crystal	case	method	remark	E_ads of the molecule (negative = bound) [eV]
clean Ru(0001) surface	trichloro(cyclopentadienyl)hafnium adsorbed on a full inhibitor layer of acetic acid (bound by AcOH → C2H3O2* + ½ H2; 7.6 per nm²), less one molecule per cell,, 1.57 nm² cell	r²SCAN+rVV10	not checked against measurements	-0.44
amorphous Si₃N₄ surface with 4.3 NH₂ nm⁻² and 4.3 NH nm⁻²	TiCl4 adsorbed on a full inhibitor layer of acetic acid (bound by AcOH + NH2* → C2H3O2* + NH3; 4.3 per nm²), less one molecule per cell,, 1.16 nm² cell	optB88-vdW//r²SCAN+rVV10	not checked against measurements; one patch of a glass that a learned potential made; the slab has a lower form	-1.40
amorphous HfO2 with 6.7 OH per nm²	dichlorobis(cyclopentadienyl)hafnium adsorbed on a full inhibitor layer of (dimethylamino)trimethylsilane (bound by SiMe3(NMe2) + H* → SiC3H9* + C2H7N; 2.5 per nm²), 1.19 nm² cell	optB88-vdW//r²SCAN+rVV10	not checked against measurements; one patch of a glass that a learned potential made	-1.04
bare TiN(100)	benzoic acid adsorbed, 1.16 nm² cell	rev-vdW-DF2//r²SCAN+rVV10	not checked against measurements	-1.44
hydroxylated monoclinic ZrO₂(1̄11) with 4.5 bridging OH nm⁻²	MoCl5 adsorbed on a full inhibitor layer of (dimethylamino)trimethylsilane (bound by SiMe3(NMe2) + H* → SiC3H9* + C2H7N; 3.0 per nm²), 1.33 nm² cell	HSE06-D3(BJ)//r²SCAN+rVV10	not checked against measurements	-0.55
clean Cu(111) surface	bis(cyclopentadienyl)ruthenium adsorbed on a full inhibitor layer of aniline (bound by aniline → C6H6N* + ½ H2; 5.4 per nm²), 1.48 nm² cell	optB88-vdW//r²SCAN+rVV10	not checked against measurements	-0.57
non-crystalline RuO₂ skin on Ru(0001) carrying 3.8 OH groups per nm² (native oxide of ruthenium, modelled)	HfCl4 adsorbed on a full inhibitor layer of (dimethylamino)trimethylsilane (bound by SiMe3(NMe2) + H* → SiC3H9* + C2H7N; 2.5 per nm²), 1.57 nm² cell	r²SCAN+rVV10	not checked against measurements; one patch of a glass that a learned potential made	-0.45
methylated a-SiO₂ (SiOCH model) with 2.8 Si-CH₃ and 1.4 OH per nm²	bis(ethylcyclopentadienyl)ruthenium adsorbed on a full inhibitor layer of (diethylamino)trimethylsilane (bound by SiMe3(NEt2) + H* → SiC3H9* + C4H11N; 0.7 per nm²), 1.45 nm² cell	rev-vdW-DF2//r²SCAN+rVV10	not checked against measurements; one patch of a glass that a learned potential made; the slab may have a lower form	-0.72
Cu₂O(100) with 5.6 bridging OH/nm² (model of native copper oxide)	H2O adsorbed on a full inhibitor layer of (dimethylamino)trimethylsilane (bound by SiMe3(NMe2) + H* → SiC3H9* + C2H7N; 2.8 per nm²), 1.43 nm² cell	HSE06-D3(BJ)//r²SCAN+rVV10	r2SCAN+rVV10 missed its lab check on layers' densities and losses	-0.07
clean W(110) surface	Mo(CO)6 adsorbed on a full inhibitor layer of pyridine (bound by pyridine → C5H4N* + ½ H2; 4.7 per nm²), 1.48 nm² cell	rev-vdW-DF2//r²SCAN+rVV10	not checked against measurements	-0.33
Si(100)-(2×1):H with one H per dimer atom	(tert-butyl)phosphine adsorbed, 1.18 nm² cell	rev-vdW-DF2//r²SCAN+rVV10	not checked against measurements	-0.33
amorphous Al₂O₃ surface bearing 7.2 OH groups per nm²	H2 adsorbed on a full inhibitor layer of methanesulfonic acid (bound by MeSO3H + OH* → CH3SO3* + H2O; 3.6 per nm²), 1.11 nm² cell	r²SCAN+rVV10	this method missed its lab check on layers' densities and losses; one patch of a glass that a learned potential made; the reference surface relaxed to a lower form; the slab has a lower form	-0.06
clean Co(0001) surface	tricarbonyl(trimethylenemethane)ruthenium adsorbed on a full inhibitor layer of aniline (bound by aniline → C6H6N* + ½ H2; 2.0 per nm²), less one molecule per cell,, 1.47 nm² cell	r²SCAN+rVV10	not checked against measurements	-0.57
clean Pt(111) surface	RuO4 adsorbed, 1.07 nm² cell	r²SCAN+rVV10	a structure isn't fully relaxed; its electronic state is in doubt	-2.36
clean Mo(110) surface	MoO2Cl2 adsorbed on a full inhibitor layer of acetylacetone (enol) (bound by Hacac → C5H7O2* + ½ H2; 3.3 per nm²), 1.54 nm² cell	optB88-vdW//r²SCAN+rVV10	not checked against measurements; the adsorbed precursor is ionized, so this holds only at about one per cell	-0.83
amorphous TiO₂ surface bearing 4.1 OH groups per nm²	tetrakis(dimethylamido)hafnium adsorbed on a full inhibitor layer of acetic acid (bound by AcOH + OH* → C2H3O2* + H2O; 4.1 per nm²), 1.46 nm² cell	optB88-vdW//r²SCAN+rVV10	not checked against measurements; one patch of a glass that a learned potential made	-1.20
bare C54-TiSi2(001)	MoO2Cl2 adsorbed on a full inhibitor layer of ethanol (bound by EtOH → C2H5O* + H*; 5.1 per nm²), less one molecule per cell,, 1.57 nm² cell	rev-vdW-DF2//r²SCAN+rVV10	not checked against measurements; the slab has a lower form	-1.58